formula & system & functional & mixing energy relative to isostructural InGaSe2 and InAlSe2 sheets [meV per atom] \\
\hline
indium aluminum gallium selenide (In3Al2GaSe6) & isolated sheet & PET-MAD-S 1.6 (machine-learned potential) & -9.576 \\